According to PET-OMat-S (machine-learned potential), CsTiBr3 [P63/mmc] (+3% biaxial strain in the (0001) plane, other dimensions held) has an energy relative to the unstrained structure of 4.547 meV per atom and an average of the two in-plane principal stresses (tension taken as positive) of 0.650 GPa.
According to PBE, rock-salt ZrS [Fm-3m] has an incompressibility of 136 GPa.
According to SevenNet-l3i5 (machine-learned potential), In2Ga2As3Sb [#160] ([0001] axis strained uniaxially by +0.75%) has an energy relative to the unstrained structure of 0.332 meV per atom and a σ_uniaxial (tensile > 0) of 0.509 GPa.
According to LDA, In3GaSe3S [#156] has a hole effective mass (harmonic mean over directions) of 0.116 m_0, a Hill shear modulus of 17.54 GPa, a polycrystalline Young's modulus (Hill) of 44.32 GPa, a second-order elastic constant C11 of 80.49 GPa and a second-order elastic constant C12 of 27.20 GPa.
According to PBE+D3(BJ), TaReS4 [#164] (at 6 GPa) has a cell volume per atom of 16 Å^3/atom.
According to LDA, Hf4Ni7Ge6 [#229] (ε_biax = +1.5% in the (001) plane) has a DOS near E_F (about ±0.4 eV) of 0.735 states/eV per atom.
According to HSE06@PBE, BeCdSeS [#25] has a theoretical energy gap of 2.5 eV.
According to PBEsol, FeNi3B2 [#42] (+3% [010] uniaxial strain, lateral dimensions fixed) (remark: not the ground state) has a DOS near E_F (about ±0.2 eV) of 0.813 states/eV per atom, a spin polarisation in the vicinity of the Fermi level of -30.35 %, a max. atomic spin moment m_s of 1.902 μ_B, an energy relative to the unstrained structure of 9.435 meV per atom and a σ_uniaxial (tensile > 0) of 11.34 GPa.